Calculated properties

| formula | case | theory | remark | ground-state Bader charge of Al [e] | Bader charge of Al with the core hole (hole charge included) [e] |
|---|---|---|---|---|---|
| clean α-Al₂O₃(0001) surface | surface Al atom (bonded to 3 O, and to O of the adsorbate; 0.5 Å above the adsorbate-free surface's top heavy atom) beside intact adsorbed CF3COOH, surface coverage 0.73 nm⁻² | r2SCAN on r2SCAN+rVV10 geometries | at best metastable, as a reacted form is lower; a bond of the surface opens | 2.48 | 2.96 |